{"formula": "LaAg3Ga", "sg": "Cm", "xc": "DFT (r2SCAN)", "plasma frequency [eV]": 3.51, "rms Fermi velocity [×10⁵ m/s]": 4.77, "resistivity times mean free path [×10⁻¹⁶ Ω m²]": 21.3, "lowest plasma frequency [eV]": 3.16, "highest plasma frequency [eV]": 4.01, "resistivity times mean free path along best axis [×10⁻¹⁶ Ω m²]": 17.7}